We ran r2SCAN+U on Co2YCa7O12 [#146] (remark: the magnetic order is undecided) and found that its largest atomic moment is 1.05 μB, its magnetisation is 0.04 T and its lead of parallel spins over the best other order is -0.4 meV per magnetic atom.
We ran r2SCAN meta-GGA on Gd5Si2BO13 [#6] (remark: the magnetic order is undecided) and found that its largest atomic moment is 6.88 μB, its magnetisation is 0.32 T and its lead of parallel spins over the best other order is -1 meV per magnetic atom.
When In36ReTe18Se17 [P3m1] is calculated with r2SCAN+rVV10 (remark: the magnetic order is undecided), the largest atomic moment is 2.27 μB, the magnetisation is 0.02 T and the lead of parallel spins over the best other order is 1 meV per magnetic atom.
When CaCrP2O8 [#12] is calculated with r2SCAN+U (remark: the magnetic order is undecided), the largest atomic moment is 1.79 μB, the magnetisation is 0.17 T and the lead of parallel spins over the best other order is 0.0 meV per magnetic atom.